Computed values

LiSi2N3 (P61) / HSE06 / volume: 9 Å³/atom
LiGdHfO4 (#91) / r2SCAN / volume: 14 Å³/atom
Mg2CrBi (#2) / r2SCAN+rVV10 / volume: 24 Å³/atom
Al5N4 (#164) / r2SCAN / volume: 9 Å³/atom
ZrB4 (#127) / r2SCAN / volume: 9 Å³/atom
CoInSn2 (#41) / r2SCAN / volume: 21 Å³/atom
NbCr2P2 (P-3) / r2SCAN / volume: 17 Å³/atom
ReBrCl3 (#61) / r2SCAN+rVV10 / volume: 26 Å³/atom
V3ZnN (#166) / r2SCAN / volume: 12 Å³/atom
Y2TiO5 (#14) / r2SCAN / volume: 12 Å³/atom
KGeSe3 (#9) / r2SCAN / volume: 31 Å³/atom
In3C (#14) / r2SCAN / volume: 23 Å³/atom
Ti2WO7 (#14), non-spin-polarized / r2SCAN+rVV10 / volume: 11 Å³/atom
YCu3O6 (#2) / r2SCAN / volume: 11 Å³/atom
Bi2MnSnS6 (#146) / r2SCAN+rVV10 / volume: 24 Å³/atom
CsHgSI (#11) / r2SCAN+rVV10 / volume: 36 Å³/atom